DFT results

Al$_2$La$_2$O$_7$Sr [I4/mmm] by r²SCANh → volume 13 Å³/atom